First-principles data

## WSi2 (space group I4/mmm), S migration by the interstitial mechanism, in the fastest direction, within the (001) plane
PBEsol + harmonic transition-state theory on rescaled r2SCAN geometries and vibrations results
remark: not checked against measurements; most of the impurity would be trapped at vacancies, so a measured diffusivity would be lower
log10 diffusivity (m²/s, T = 100 °C): -22.0
log10 diffusivity (m²/s, T = 400 °C): -15.0
log10 diffusivity (m²/s, T = 800 °C): -11.8
diffusion Ea (local Arrhenius slope, 400 °C): 1.16 eV
log₁₀ of the diffusivity prefactor in m²/s at 400 °C: -6.4

## TaB₂ (tantalum diboride) (space group P6/mmm, #191), Oᵢ migration, slowest axis ∥ [001]
r2SCAN+rVV10 + harmonic transition-state theory on rescaled r2SCAN geometries and vibrations results
remark: not checked against measurements; the real crystal is probably full of vacancies, unlike this ideal one; a lower path may have been missed; most of the impurity would be trapped at vacancies, so a measured diffusivity would be lower
log10 diffusivity (m²/s, T = 100 °C): -24.0
log10 diffusivity (m²/s, T = 400 °C): -16.1
log10 diffusivity (m²/s, T = 800 °C): -12.4
diffusion Ea (local Arrhenius slope, 400 °C): 1.33 eV
log₁₀ of the diffusivity prefactor in m²/s at 400 °C: -6.1

## Ta (tantalum metal) (space group P4₂/mnm, #136), Heᵢ migration, along the fastest diffusion direction, nearly isotropic
r2SCAN+rVV10 + harmonic transition-state theory on rescaled r2SCAN geometries and vibrations results
remark: not checked against measurements
log10 diffusivity (m²/s, T = 100 °C): -12.8
log10 diffusivity (m²/s, T = 400 °C): -9.9
log10 diffusivity (m²/s, T = 800 °C): -8.6
diffusion Ea (local Arrhenius slope, 400 °C): 0.49 eV
log₁₀ of the diffusivity prefactor in m²/s at 400 °C: -6.2

## Ta₂N (tantalum heminitride) (space group P3̄1m, #162), Arᵢ migration, slowest axis ∥ [001]
r2SCAN+rVV10 + harmonic transition-state theory on rescaled r2SCAN geometries and vibrations results
remark: not checked against measurements; the lowest interstitial has a host atom off its site, which may take a high barrier to reach; in the undisturbed crystal it would dissolve less, bind to vacancies more strongly and perhaps move faster; the small cell strains the saddle, raising its energy; most of the impurity would be trapped at vacancies, so a measured diffusivity would be lower
log10 diffusivity (m²/s, T = 100 °C): -26.1
log10 diffusivity (m²/s, T = 400 °C): -17.6
log10 diffusivity (m²/s, T = 800 °C): -13.6
diffusion Ea (local Arrhenius slope, 400 °C): 1.41 eV
log₁₀ of the diffusivity prefactor in m²/s at 400 °C: -7.0

## N₆Ta₅ (space group P6₃/mcm, #193), Cᵢ migration, in its stable configuration C displaces N and occupies its site, in the direction of fastest diffusion, which lies in the (001) plane
r2SCAN + harmonic transition-state theory results
remark: not checked against measurements; the real crystal is probably full of vacancies, unlike this ideal one; most of the impurity would be trapped at vacancies, so a measured diffusivity would be lower
log10 diffusivity (m²/s, T = 100 °C): -47.7
log10 diffusivity (m²/s, T = 400 °C): -28.8
log10 diffusivity (m²/s, T = 800 °C): -20.0
diffusion Ea (local Arrhenius slope, 400 °C): 3.15 eV
log₁₀ of the diffusivity prefactor in m²/s at 400 °C: -5.2

## HfB2 (space group P6/mmm), Cl migration by the interstitial mechanism, in the slowest direction, within the (001) plane
r2SCAN+rVV10 + harmonic transition-state theory on rescaled r2SCAN geometries and vibrations results
remark: not checked against measurements; most of the impurity would be trapped at vacancies, so a measured diffusivity would be lower
log10 diffusivity (m²/s, T = 100 °C): -21.5
log10 diffusivity (m²/s, T = 400 °C): -15.0
log10 diffusivity (m²/s, T = 800 °C): -12.0
diffusion Ea (local Arrhenius slope, 400 °C): 1.07 eV
log₁₀ of the diffusivity prefactor in m²/s at 400 °C: -7.0

## IrSi (space group Pnma), Cl migration by the interstitial mechanism, in the slowest direction, along [100]
PBEsol + harmonic transition-state theory on rescaled r2SCAN geometries and vibrations results
remark: not checked against measurements; the small cell strains the interstitial, raising its energy; the small cell strains the saddle, raising its energy; most of the impurity would be trapped at vacancies, so a measured diffusivity would be lower
log10 diffusivity (m²/s, T = 100 °C): -24.8
log10 diffusivity (m²/s, T = 400 °C): -16.8
log10 diffusivity (m²/s, T = 800 °C): -13.0
diffusion Ea (local Arrhenius slope, 400 °C): 1.34 eV
log₁₀ of the diffusivity prefactor in m²/s at 400 °C: -6.7

## Ti₅Si₃ (pentatitanium trisilicide) (space group P6₃/mcm, #193), Bᵢ migration, least favorable direction for diffusion, contained in the (001) plane
r2SCAN+rVV10 + harmonic transition-state theory on rescaled r2SCAN geometries and vibrations results
remark: not checked against measurements
log10 diffusivity (m²/s, T = 100 °C): -49.9
log10 diffusivity (m²/s, T = 400 °C): -29.8
log10 diffusivity (m²/s, T = 800 °C): -20.5
diffusion Ea (local Arrhenius slope, 400 °C): 3.34 eV
log₁₀ of the diffusivity prefactor in m²/s at 400 °C: -4.8

## CoSi₂ (cobalt disilicide) (space group Fm3̄m, #225), Pᵢ migration, in its equilibrium configuration P kicks out a host Co atom and occupies its site
r2SCAN+rVV10 + harmonic transition-state theory on rescaled r2SCAN geometries and vibrations results
remark: not checked against measurements; most of the impurity would be trapped at vacancies, so a measured diffusivity would be lower; reaching this path from the most stable site may cost more
log10 diffusivity (m²/s, T = 100 °C): -45.0
log10 diffusivity (m²/s, T = 400 °C): -27.8
log10 diffusivity (m²/s, T = 800 °C): -19.9
diffusion Ea (local Arrhenius slope, 400 °C): 2.85 eV
log₁₀ of the diffusivity prefactor in m²/s at 400 °C: -6.5

## excess helium atom in a-Ti₃₅Si₂₂N₄₃, mean across supercells, quantum tunneling not included
RPBE + harmonic transition-state theory on rescaled r2SCAN geometries and vibrations results
remark: not checked against measurements; the glass itself settled at a site, which makes this unsure; a most stable site has a host atom moved to another place, and a lower one may have been missed; for H in metallic glasses such barriers are mostly above the measured ones; leaves out a cell whose lowest site has an imaginary mode; a learned potential made the glass; may be off by several orders of magnitude
log₁₀[D(25 °C)/(m²/s)]: -43.0
log₁₀[D(100 °C)/(m²/s)]: -35.7
log₁₀[D(400 °C)/(m²/s)]: -22.9

## TaN (tantalum mononitride) (space group P6̄m2, #187), Pᵢ migration, in its stable configuration P displaces N and occupies its site, in the direction of fastest diffusion, which lies in the (001) plane
r2SCAN+rVV10 + harmonic transition-state theory on rescaled r2SCAN geometries and vibrations results
remark: not checked against measurements; the small cell strains the interstitial, raising its energy; the small cell strains the saddle, raising its energy; a lower path may have been missed; most of the impurity would be trapped at vacancies, so a measured diffusivity would be lower
log10 diffusivity (m²/s, T = 100 °C): -58.4
log10 diffusivity (m²/s, T = 400 °C): -35.2
log10 diffusivity (m²/s, T = 800 °C): -24.6
diffusion Ea (local Arrhenius slope, 400 °C): 3.84 eV
log₁₀ of the diffusivity prefactor in m²/s at 400 °C: -6.5

## IrO₂ (iridium dioxide) (space group P4₂/mnm, #136), Iᵢ migration, least favorable direction for diffusion, contained in the (001) plane
PBEsol + harmonic transition-state theory on rescaled r2SCAN geometries and vibrations results
remark: not checked against measurements; the small cell strains the interstitial, raising its energy; in at least one functional the barrier is too small to resolve; most of the impurity would be trapped at vacancies, so a measured diffusivity would be lower; reaching this path from the most stable site may cost more
log10 diffusivity (m²/s, T = 100 °C): -22.7
log10 diffusivity (m²/s, T = 400 °C): -15.5
log10 diffusivity (m²/s, T = 800 °C): -12.1
diffusion Ea (local Arrhenius slope, 400 °C): 1.20 eV
log₁₀ of the diffusivity prefactor in m²/s at 400 °C: -6.5